First-principles data

We ran PBE on CsSb₂Se₆ in #227 and found that its electronic density of states near the Fermi level (within about 0.4 eV) is 0.547 states/eV per atom.
We ran mBJ on Y₆ScAlN₈ in #12 and found that its hole eff. mass (directional harmonic avg.) is 0.466 m_0.